Computed values

With PET-OMat-S (machine-learned potential), we obtain for tetragonal Cs₂Li₂Br₃Cl (space group P4mm) an incompressibility of 14 GPa.
Calculations on a neutral S vacancy defect (VS) (site 3 of 3) in trigonal Pb₆S₅Se (space group P-3m1) (36-atom cell, from the pure elements) with PBE (remark: doubtful: it includes the strain energy of another functional's geometry) yield a ΔE_f of 1.81 eV.
With LDA, we obtain for the (100) facet of tetragonal Li₂LuCl₅ (space group I4/m) (12.1 Å film) an electron affinity χ of 4.25 eV.
With PBEsol, we obtain for monoclinic ordered Na₀.₅Li₀.₅S (space group C2/m) an a of 6.079 Å, a b-axis length of 4.578 Å, a unit-cell parameter c of 5.936 Å, a ρ of 2.135 g/cm3, a mean nearest-neighbour distance of 2.393 Å and a cell angle beta (conventional cell) of 117.7 deg.
With HSE06@PBE, we obtain for a 2D sheet of tetragonal Ge₂CO₂ (space group I-4m2) (5 layers) an electron affinity χ of 5.66 eV.
With LDA, we obtain for MoTaS3Se (space group P3m1) (remark: doubtful) a D(E) averaged from about 0.4 eV below to about 0.4 eV above E_F of 0.354 states/eV per atom.
With PBEsol, we obtain for tetragonal ordered Sn₀.₅Si₀.₅O₂ (space group I4₁md) a m_e* of 0.28 m0.
Calculations on triclinic TlGa₃Ge₄Te₄ (space group P1) with rVV10 yield an a of 4.210 Å, a b-axis length of 7.285 Å and a unit-cell parameter c of 12.08 Å.
With LDA, we obtain for a neutral Zr-on-Ti antisite (ZrTi) in tetragonal ordered Zr₀.₅Ti₀.₅N (space group P4/mmm) (32-atom cell) an average outward relaxation of the first-neighbor shell around the defect of 0.054 Å and a maximum change in position of a host atom of 0.055 Å.
With PBE, we obtain for the (11-20) facet of trigonal In₂AlAs₃ (space group P3m1) (8.5 Å film) a computed smallest direct gap of 1.070 eV.
With PBEsol, we obtain for N substituting for O (NO) (next to 2 Al and 1 Si) in monoclinic Ga₂Al₂SiO₈ (space group Cm) (12.5% N) a computed largest gap near E_F of 1.703 eV and a computed HOMO-LUMO gap of 0.288 eV.
With PBE, we obtain for the (110) facet of tetragonal Li₂ClF (space group P4/mmm) (7.2 Å film) (remark: doubtful: the cells may differ in a second way, such as a distortion that only some of them made, so their differences needn't come from the stated change) a mean nearest-neighbour distance of 2.150 Å, a film thickness t from the outermost nuclear positions of 5.345 Å and a shortest interatomic distance d_min of 1.909 Å.
Calculations on the (010) facet of ZrGa2-type TiAl₂ (12.1 Å film) with PBEsol yield a D(E) averaged from about 0.2 eV below to about 0.2 eV above E_F of 0.474 states/eV per atom.
With HSE06, we obtain for the (11-20) facet of trigonal HgZnSeTe (space group P3m1) (8.6 Å film) a computed smallest direct gap of 1.922 eV.
Calculations on the (010) facet of monoclinic SnGeSb₂Te₅ (space group Cm) (12.4 Å film) with PBEsol yield a computed VBM–CBM gap of 0.58 eV.
Calculations on tetragonal Hf₄NiP (space group P4/mcc) with PET-OMat-S (machine-learned potential) yield an atomic volume of 17.9 A^3/atom.